DFT results

According to r2SCAN on HSE06 geometries, interstitial Mo in monoclinic HfO2 (space group P21/c) (charge +1, spin 1/2, about C1 symmetry, nucleus: Mo with 6 O at 2.10 to 2.23 Å and 3 Hf at 2.58 to 2.70 Å, part of the defect and with the most spin) (remark: transition-metal guests' couplings missed their lab check; the orbital term is left out, and may be large) has an isotropic ⁹⁵Mo hyperfine coupling a of -31.9 MHz and an axial ⁹⁵Mo hyperfine coupling b (A∥ = a + 2b) of -16.1 MHz.